Simulation summary

crystal & symmetry & system & theory & remark & result \\
\hline
hydroxylated cubic bixbyite In2O3(111) (3.4 bridging OH/nm²) & - & Cl atom (bonded to In of the surface; accepting an H bond from O) of reacted HCl (split into Cl (on In) and H (on O)), surface concentration Γ = 0.56 nm⁻² & HSE06 ΔSCF on r2SCAN+rVV10 geometries & its lab check passed, but had no case like this; other products may be lower & Cl 2p3/2 binding energy (referenced to the vacuum level of the adsorbate-free surface, calibrated to one measured line) 202.83 eV \\
InGaZnO4 (amorphous, 6.9 surface OH per nm²) & - & C atom (in C6H16HfN2; bonded to 3 H and N; one of 2 alike) of the adsorbed product of the step O-H* + O-Hf(NEtMe)3* → (O)2Hf(NEtMe)2* + HNEtMe (earlier: Hf(NEtMe)4 binds at O-H and loses NEtMe as HNEtMe), surface concentration Γ = 0.86 nm⁻² & r2SCAN ΔSCF on r2SCAN+rVV10 geometries & its lab check passed, but had no case like this; one small patch, and a learned potential made the glass; the surface is metastable, as it has a lower form; the product may have lower forms & C 1s binding energy (referenced to the vacuum level of the adsorbate-free surface, calibrated to one measured line) 290.83 eV \\
bond scission of adsorbed SiHC(CH3)(NCH3)2 that gives SiC(CH3)(NCH3)2* and H* on cobalt (0001) & - & - & rev-vdW-DF2 & - & length of the breaking Si-H bond in the transition state 1.92 Å; absolute value of the transition-state imaginary frequency, frozen slab 481 cm^-1; q_ads(TS), net Bader charge -0.61 e; ZPE(TS) − ZPE(reactant state) -0.04 eV \\
the reaction Ru(dmbd)(CO)3* → Ru(CH3C(CH2)C(CH2)CH2)(CO)3* + H* on Al-terminated RuAl(100) precovered with 14.9 Al per nm² & - & 1.61 nm² cell, dmbd: 2,3-dimethylbutadiene & harmonic transition-state theory on r2SCAN+rVV10//rev-vdW-DF2 & the same calculation in rev-vdW-DF2 missed its lab check on clean surfaces' barriers; the barrier may be far too high, as the path may not begin at the reactant's lowest pose; the layer is metastable; DFT didn't follow the whole path; may be too fast, as any rise to the separated fragments isn't counted & reactive sticking coefficient at 300 °C (log10) 0.0 \\
α-cristobalite SiO2(101) with a single-silanol surface concentration of 4.9 × 10¹⁴ cm⁻² & - & reaction O-H* + SiH3(NEt2) → O-SiH3* + HNEt2 (first ligand exchange), in-plane supercell area of 1.63 nm² & r2SCAN+rVV10 & so low a frequency is only rough & lower limit of the transition-state imaginary vibrational frequency 91 cm^-1 \\
interfacial Pd at coincident Mo(001)/TiN(001) & - & solute on an Mo site, 3.1 Å from the interface, 0.79 nm²/solute, 8:9 matched surface cells, rotated 45°, TiN strained by -0.7%/-0.7% & r²SCAN & not checked against measurements; an idealized interface, with no sites tried inside the TiN & segregation energy from substitutional solution in bulk molybdenum (negative when the solute is bound) -1.16 eV \\
beta-Si3N4 & - & defect pair of a Hf substitutional on Si and a C substitutional on Si (Hf(Si)–C(Si)), charge -1, spin 1/2, about Cs symmetry, nucleus: N with 1 C at 1.46 Å and 2 Si at 1.74 to 1.78 Å, 1.46 Å from the atom with the most spin, mean of 2 alike & r2SCAN on HSE06 geometries & the sign means little, as η is near 1 & quadrupolar coupling constant CQ for nitrogen-14 -3.32 MHz \\
ordered Hf0.5Zr0.5O2 & Pc, monoclinic & defect pair of a Ga substitutional on Hf and an Al substitutional on Hf (Ga(Hf)–Al(Hf)), polar orthorhombic phase, Hf and Zr in alternate (001) planes, charge -1, spin 1/2, about C1 symmetry, nucleus: Zr with 7 O at 2.05 to 2.34 Å, 3.5 Å from the atom with the most spin & r2SCAN on HSE06 geometries & this charge is never the stable one & ⁹¹Zr quadrupole coupling constant CQ -25.2 MHz; local spin population from Voronoi analysis -0.001 electrons \\
a single Bi adatom at an A step (with a square microfacet) of Hf(0001) & - & - & r2SCAN+rVV10 & this method missed its lab check on metal adatoms; the program warned about an electronic state; the slab's magnetism may be an artefact & ΔE_ads at the bottom of the step, from the free atom (negative for exothermic adsorption) -4.737 eV \\
amorphous In-Ga-Zn-O (In:Ga:Zn = 1:4:1) & - & O atom (bonded to 1 In and 2 Ga; to 3 Ga without the defect; 3.50 Å from the defect) at interstitial H (charge +1; as a hydroxyl; nearest metals Ga at 2.4 Å, Ga at 2.6 Å, In at 2.6 Å, Zn at 2.8 Å and In at 3.3 Å) & r²SCAN & not checked against measurements; a learned potential made the glass; includes a lasting rearrangement of the glass; without the cell's charged background, about 0.2 eV higher per unit of positive charge; with the core hole its sign may differ & O 1s BE shift (initial state only) vs. mean O BE of the defect-free film -0.40 eV; initial-state O 1s core-level binding energy shift relative to the same atom in the defect-free structure 0.11 eV \\
bare W(110) & - & I atom (in I3Ti; bonded to Ti, and to W of the surface) of reacted TiI4 (split into I3Ti (on W) and I (on W)), coverage 0.88 per nm² & PBEsol ΔSCF on r2SCAN+rVV10 geometries & its lab check passed, but had no case like this; other products may be lower & BE(I 3d5/2) relative to the Fermi edge with single-line experimental calibration 619.82 eV \\
amorphous indium-zinc oxide (1:5 In:Zn) & - & Zn atom (bonded to 4 O; 3.59 Å from the defect) at interstitial H (charge -1; as a hydroxyl; nearest metals Zn at 2.5 Å, Zn at 2.5 Å, Zn at 2.5 Å, Zn at 2.6 Å and Zn at 3.1 Å) & r²SCAN & such values missed their lab check; a learned potential made the glass; it may ionize in a larger cell; metals trap two of the electrons, and in HSE06 such forms are almost never as stable as charge +1 & ⁶⁷Zn quadrupolar coupling constant C_Q -16.6 MHz; EFG tensor asymmetry 0.44 \\
ZnTe & F-43m & in tension along [110], other stresses relaxed & r²SCAN & - & lowest normal-mode frequency of a small supercell at tensile strain ε = 20% (centre-of-mass translations omitted, negative for an unstable mode) 0.31 THz \\
adsorbed CH3OH on the Al/Cu-terminated (001) facet of the η2 phase of CuAl (lattice parameters a > c > b) & - & - & rev-vdW-DF2 & - & closest O(ads)–Al(surf) contact 1.99 Å; maximum C–H bond distance in the adsorbate 1.10 Å; d(C–O) in the adsorbate 1.46 Å; d(O–H) in the adsorbate 0.99 Å \\
hcp Ru(0001) / Rh2Si-terminated MnP-type RhSi(101) junction & - & bottom-to-top order, commensurate at 12:3 surface unit cells, ≤2.1% strain, close-packed directions aligned & r²SCAN & an idealized interface & interface interlayer spacing, Ru below, RhSi above 2.20 Å \\
amorphous gallium-zinc oxide (1:1 Ga:Zn) & - & Ga atom (bonded to 4 O; 2.16 Å from the defect) at an O vacancy (charge +2; the missing O was bonded to 2 Ga and 1 Zn; nearest metals Zn at 1.6 Å, Ga at 2.2 Å, Ga at 2.6 Å, Zn at 3.2 Å and Ga at 3.3 Å) & r²SCAN & not checked against measurements; a learned potential made the glass; includes a lasting rearrangement of the glass; without the cell's charged background, about 0.2 eV higher per unit of positive charge; with the core hole its sign may differ & Ga 1s BE shift (initial state only) vs. mean Ga BE of the defect-free film 0.84 eV; initial-state Ga 1s core-level binding energy shift relative to the same atom in the defect-free structure 0.42 eV \\